tetragonal ScPdLiAl [I-4m2] | BLYP | density of states within about 0.2 eV of the Fermi level: 0.888 states/eV per atom | mean Fermi velocity: 2.818 10⁵ m/s
body-centered cubic molybdenum, (111)-plane biaxial strain: -0.75% | AM05 | density of states within about 0.2 eV of the Fermi level: 0.607 states/eV per atom | mean Fermi velocity: 8.117 10⁵ m/s | energy relative to the unstrained cell: 2.530 meV/atom | mean in-plane stress, positive in tension: -3.407 GPa
tetragonal Ni<sub>2</sub>CuSn [P4/mmm] | r2SCAN+rVV10 | density of states within about 0.2 eV of the Fermi level: 0.494 states/eV per atom | mean Fermi velocity: 5.110 10⁵ m/s
trigonal InScPt<sub>2</sub>Ga<sub>2</sub> [P-3m1], under 5 GPa | HSE | density of states within about 0.2 eV of the Fermi level: 0.315 states/eV per atom
GdNi2P2 [I4/mmm], +1.6% uniaxial strain along [100], other dimensions held | r²SCAN | density of states within about 0.2 eV of the Fermi level: 0.314 states/eV per atom | spin polarisation near the Fermi level: 1.00 % | largest spin moment on one atom: 6.782 μB
trigonal Ti<sub>3</sub>Al<sub>2</sub>Cu [P-3m1] | r²SCAN | density of states within about 0.2 eV of the Fermi level: 0.750 states/eV per atom
hexagonal Ni<sub>3</sub>Pt [P6<sub>3</sub>/mmc], in the Ni<sub>3</sub>Fe lattice | optPBE-vdW | density of states within about 0.2 eV of the Fermi level: 1.685 states/eV per atom | spin polarisation near the Fermi level: -61.00 % | largest spin moment on one atom: 0.602 μB
delta-AuSn [P6<sub>3</sub>/mmc], uniaxially strained by -0.75% along [0001] | HSE | density of states within about 0.2 eV of the Fermi level: 0.290 states/eV per atom | mean Fermi velocity: 13.18 10⁵ m/s
tetragonal Rh<sub>3</sub>Ni<sub>5</sub> [I-4m2] | r²SCAN | density of states within about 0.2 eV of the Fermi level: 1.066 states/eV per atom | spin polarisation near the Fermi level: -38.40 % | largest spin moment on one atom: 1.008 μB
CrIn [Fd-3m] | GGA-PBEsol | density of states within about 0.2 eV of the Fermi level: 0.626 states/eV per atom | mean Fermi velocity: 3.509 10⁵ m/s | largest spin moment on one atom: 3.266 μB
tetragonal HfCdMg<sub>2</sub> [P4/mmm], in the TiCdMg<sub>2</sub> lattice | r²SCAN | density of states within about 0.2 eV of the Fermi level: 0.612 states/eV per atom | mean Fermi velocity: 4.815 10⁵ m/s | elastic constant C11: 104.2 GPa | elastic constant C12: 103.9 GPa | elastic constant C13: 67.12 GPa | elastic constant C33: 119.1 GPa
TaC [P-62m], on the lattice of TaN | rev-vdW-DF2 | density of states within about 0.2 eV of the Fermi level: 0.664 states/eV per atom